Computed values

| crystal | symmetry | case | theory | remark | energy relative to the FM-initialized state [meV per Fe atom] |
|---|---|---|---|---|---|
| IrFe₄Ti | F4̄3m, No. 216 | uudd state | HSE | doubtful | 521.3 |
| FeTa | Pm3̄m, No. 221 | uudd state | HSE | doubtful | 130.6 |
| FeScBa₂O₆ | P4/mmm, No. 123 | 120° magnetic spiral | GGA-PBEsol | doubtful | 85.47 |
| Fe₂Ba₂O₅ | P4/mmm, No. 123 | AFM ↑↓↑↓ | PBEsol+U | doubtful | -222.2 |
| D019 GaFe₃ | - | 120-degree spin ordering | r²SCAN | doubtful | 361.5 |
| Fe | Fm3̄m, No. 225 | uudd state | HSE | doubtful: it includes the strain energy of another functional's geometry | 198.8 |
| Sr2FeO4 | I4/mmm | spins 90° spiral | DFT-LDA | doubtful | 124.3 |
| Fe₂Ru₂V₃ | C2/m, No. 12 | 120° magnetic spiral | r²SCAN | doubtful | 183.0 |
| TiFeN | P4/nmm | spins 90° spiral | r²SCAN | doubtful | 297.5 |
| SnCoFeCuGe | Pmma, No. 51 | 90° magnetic spiral | DFT-LDA | doubtful | 4.872 |
| GaFeO₃ | P6₃/mmc, No. 194 | 90° magnetic spiral | LDA+U | doubtful: differences from other cells or methods may come from unequal k-meshes, smearings or other settings | -1.887 |
| Fe4Ge | I4/m | spins 120° spiral | r²SCAN | doubtful | 430.7 |
| LaFeO3 | R-3c | spins 90° spiral | PBEsol+U | doubtful | -152.1 |
| AgFeO2 | P63/mmc | spins up-up-down-down | r²SCAN | doubtful | -7.698 |
| FeNaH₃ | P6₃/mmc, No. 194 | AFM ↑↓↑↓ | r²SCAN | doubtful: the run may have ended in a false, metastable or unconverged electronic or spin state | -12.46 |
| Os₂FeZrB₂ | Cmmm, No. 65 | 120° magnetic spiral | r²SCAN | doubtful | 23.43 |
| FeGa2Al6 | P-62m | spins 120° spiral | DFT-LDA | doubtful: it includes the strain energy of another functional's geometry | -1.679 |
| PdFeSe₄ | C2/m, No. 12 | ↑↑↓ | r2SCAN+rVV10 | doubtful | 23.46 |
| Fe2Ir3 | C2/m | spins up-up-down | DFT-LDA | doubtful | -41.26 |
| Ir₂Fe | P3̄m1, No. 164 | 120° magnetic spiral | DFT-LDA | doubtful | -44.94 |
| Fe₂Hf | Fd3̄m, No. 227 | tetrahedral spin order | r²SCAN | doubtful | 274.0 |
| FeBaO₂H | P4/mmm, No. 123 | 120° magnetic spiral | DFT-LDA | doubtful | -73.36 |
| Ni₂FeSe₄ | C2/m, No. 12 | 120° magnetic spiral | BLYP | doubtful: it includes the strain energy of another functional's geometry | 4.638 |
| Bi₂Fe | I4/mcm, No. 140 | 90° magnetic spiral | DFT-LDA | doubtful | 115.8 |
| ZnIrFeTi | F4̄3m, No. 216 | uudd state | r²SCAN | doubtful | -17.08 |